Calculations on AcTc2O8I (space group P-3m1) with r2SCAN yield a mean Bader charge (Ac) of 2.40 e, a mean Bader charge (Tc) of 2.64 e, a mean Bader charge (O) of -0.88 e and a mean Bader charge (I) of -0.62 e. With r2SCAN, we obtain for CoRh₂Se₂ (space group Ibam) a field gradient Vzz (Se) of -3.48 ×10²¹ V/m² and a field gradient's asymmetry (Se) of 0.88. With r2SCAN, we obtain for Cs₂BaOsO₆ (space group Fm-3m) a bulk modulus of 70 GPa. Calculations on TlZrS2Cl (space group P21/m) with HSE06 yield a calculated band gap of 1.87 eV.